Calculated properties

We ran LDA on r²SCAN+rVV10 geometries on a free-standing (010) film of 6 cation layers cut from polar orthorhombic (Pca21) ZrO2 (polar axis c, with 3 H2O taken up on each face per 27 Å² cell) (remark: not checked against measurements; some molecules are loosely bound and turn easily; sensitive to the arrangement of H) and found that its vacuum-level difference ΔE_vac between the two sides (absolute value) is 0.01 eV. We ran LDA on r²SCAN+rVV10 geometries on a free-standing HfO2 slab (parent phase: antipolar orthorhombic Pbca, orientation: (100), cation layers: 6) (indexed on a 10.0 × 5.2 × 5.0 Å cell, with 2 HF taken up on each face per 26 Å² cell) (remark: not checked against measurements; sensitive to the arrangement of H) and found that its vacuum-level difference ΔE_vac between the two sides (absolute value) is 0.00 eV.